Simulation summary

non-crystalline In-Zn oxide of metal composition In:Zn = 5:1, In atom (bonded to 6 O; 3.57 Å from the defect) at interstitial H (charge -1; as H on metal; nearest metals Zn at 1.7 Å, In at 1.9 Å, In at 2.3 Å, In at 3.1 Å and In at 3.4 Å) | HSE06 on r2SCAN geometries (remark: such values missed their lab check, which had only other elements; a learned potential made the glass; usually not the lowest form at this charge) | C_Q(¹¹⁵In): 177 MHz
amorphous In-Zn oxide (In:Zn = 2:1), In atom (bonded to 6 O; to 4 O without the defect; 3.95 Å from the defect) at an O vacancy (charge 0; the missing O was bonded to 3 In; nearest metals In at 1.7 Å, In at 2.1 Å, In at 3.4 Å, In at 3.6 Å and In at 3.8 Å) | HSE06 on r2SCAN geometries (remark: such values missed their lab check, which had only other elements; a learned potential made the glass; it may ionize in a larger cell) | C_Q(¹¹⁵In): 267 MHz
amorphous In-Ga-Zn oxide (In:Ga:Zn = 2:1:2), In atom (bonded to 4 O; 3.35 Å from the defect) at interstitial H (charge -1; as a hydroxyl; nearest metals Zn at 2.5 Å, In at 2.7 Å, In at 2.8 Å, In at 3.0 Å and Zn at 3.1 Å) | DFT-r2SCAN (remark: such values missed their lab check, which had only other elements; a learned potential made the glass; metals trap two of the electrons, and in HSE06 such forms are almost never as stable as charge +1; includes a lasting rearrangement of the glass) | C_Q(¹¹⁵In): 196 MHz | asymmetry ηQ of the quadrupole coupling tensor: 0.41
amorphous In-Ga oxide (In:Ga = 3:1), In atom (bonded to 5 O; 3.54 Å from the defect) at interstitial H (charge -1; as H on metal; nearest metals In at 1.7 Å, In at 2.0 Å, In at 3.0 Å, In at 3.3 Å and In at 3.4 Å) | HSE06 on r2SCAN geometries (remark: such values missed their lab check, which had only other elements; a learned potential made the glass; usually not the lowest form at this charge) | C_Q(¹¹⁵In): -98 MHz
amorphous phase of In-Ga-Zn-O with 5:1:3 cation stoichiometry, In atom (bonded to 5 O at 2.06 to 2.20 Å), pristine, quenched model 5 | LAK on r2SCAN geometries (remark: such values missed their lab check, which had only other elements; a learned potential made the glass) | C_Q(¹¹⁵In): 296 MHz
amorphous In-Ga oxide (In:Ga = 2:1), In atom (bonded to 5 O; 3.11 Å from the defect) at interstitial H (charge +1; as a hydroxyl; nearest metals In at 2.5 Å, In at 2.6 Å, In at 2.8 Å, Ga at 2.8 Å and In at 3.1 Å) | LAK on r2SCAN geometries (remark: such values missed their lab check, which had only other elements; a learned potential made the glass) | C_Q(¹¹⁵In): -321 MHz
amorphous InGaZnO4 of low density (5.24 g/cm³), In atom (bonded to 5 O; to 4 O without the defect; 3.94 Å from the defect) at an O vacancy with one H 3.7 Å away (charge -1; as H on metal; the missing O was bonded to 1 In and 2 Zn; the metals nearest to the vacant site are In at 1.7 Å, Zn at 1.8 Å, Zn at 1.9 Å, Zn at 2.5 Å and Zn at 3.2 Å) | LAK on r2SCAN geometries (remark: such values missed their lab check, which had only other elements; a learned potential made the glass; metals trap two of the electrons, and in HSE06 such forms are almost never as stable as charge +1; the sign means little, as η is near 1) | C_Q(¹¹⁵In): -189 MHz
amorphous In-Ga oxide (In:Ga = 1:1), In atom (bonded to 5 O; to 6 O without the defect; 2.70 Å from the defect) at an O vacancy (charge +2; the missing O was bonded to 3 In and 1 Ga; nearest metals In at 2.4 Å, In at 2.5 Å, Ga at 2.7 Å, In at 2.7 Å and Ga at 3.2 Å) | DFT-r2SCAN (remark: such values missed their lab check, which had only other elements; a learned potential made the glass; the structure isn't a minimum in HSE06) | C_Q(¹¹⁵In): -119 MHz | asymmetry ηQ of the quadrupole coupling tensor: 0.72